Calculated properties

According to DFT (r2SCAN), ZrGe2 [#63] has an a-axis resistivity at 300 K of 20 μΩ cm, a ρ (I ∥ b) at 300 K of 76 μΩ cm and a resistivity parallel to c at 300 K of 20 μΩ cm. Experimentally, ZrGe2 (Cmcm) has a resistivity of 126 μΩ cm (orthorhombic) and a resistivity of 126 μΩ cm (polycrystal, hot-pressed).
At the DFT (PBEsol) level, TiMnCo2 [#123] shows an a-axis resistivity at 300 K of 15 μΩ cm and a resistivity parallel to c at 300 K of 14 μΩ cm.